formula	case	method	remark	interfacial O–W contact density (O in the film, W in the electrode) [per nm²]	shortest distance from a film oxygen atom to an electrode tungsten atom [Å]	interatomic distance averaged over O(film)···W(electrode) contacts [Å]	interfacial Hf–W contact density (Hf in the film, W in the electrode) [per nm²]	shortest distance from a film hafnium atom to an electrode tungsten atom [Å]	interatomic distance averaged over Hf(film)···W(electrode) contacts [Å]
W/o-Hf$_{0.5}$Zr$_{0.5}$O$_{2}$/W stack in short circuit ((001)-oriented Pca2_1 film, (110)-oriented metal)	8 cation planes thick, ordered alloy, bcc W strained to fit the film, single domain, polarization counted from cubic fluorite, with Si in place of all the outermost cations at its top interface, polarized toward the top interface, at the interface that the polarization points away from	r2SCAN+rVV10	not checked against measurements	18.9	2.07	2.18	15.1	2.93	3.51